Within PBEsol on rescaled r²SCAN geometries, vacancy-trapped fluorine in wolfram (Im-3m, No. 229) (F in 5-fold W coordination) (remark: not checked against measurements) is found to have a binding energy of interstitial fluorine to the vacancy excluding ZPE (positive for attraction) of 4.14 eV and a trapping energy of interstitial fluorine at the vacancy (positive if trapping is favourable, including r2SCAN zero-point energy) of 4.20 eV.